DFT (r2SCAN) run on YAG (Y3Al5O12) [Ia-3d], Ir on Y's site finished: Bader charge of the Ir atom (defect charge +3) = 2.05 e, Bader charge of the Ir atom (defect charge +2) = 1.89 e, Bader charge of the Ir atom (defect charge +1) = 1.70 e, Bader charge of the Ir atom (defect charge -1) = 0.95 e, Bader charge of the Ir atom (defect charge -2) = 0.49 e
DFT (r2SCAN) run on InAlP2 [P-4m2], Ir on In's site finished: Bader charge of the Ir atom (defect charge +2) = -0.12 e, Bader charge of the Ir atom (defect charge +1) = -0.11 e
r2SCAN+rVV10 run on In3AlAs4 [P-43m], Ir on Al's site, an ordered alloy (remark: this charge state isn't settled) finished: Bader charge of the Ir atom (defect charge 0) = -0.21 e, Bader charge of the Ir atom (defect charge -1) = -0.23 e
DFT (r2SCAN) run on Al8SbAs7 [#216], iridium-for-aluminum substitution, ordered alloy, 16e Wyckoff site, mixed As3Sb1 coordination shell, average bond length 2.49 Å finished: Bader charge of the Ir atom (defect charge +2) = -0.32 e, Bader charge of the Ir atom (defect charge +1) = -0.33 e, Bader charge of the Ir atom (defect charge -1) = -0.45 e